| crystal | space group | functional | result |
|---|---|---|---|
| titanium indium sulfide Ti2InS | #160 | SevenNet-l3i5 (machine-learned potential) | polycrystalline shear modulus in the Voigt-Reuss-Hill approximation 31.32 GPa; E_VRH 83.54 GPa; elastic stiffness c11 123.2 GPa; elastic stiffness c12 58.11 GPa; elastic stiffness c13 62.60 GPa; elastic stiffness c33 142.2 GPa |
| Zr-Au-Al compound ZrAuAl | #186 | DFT (LDA) | E_form -0.70 eV/atom |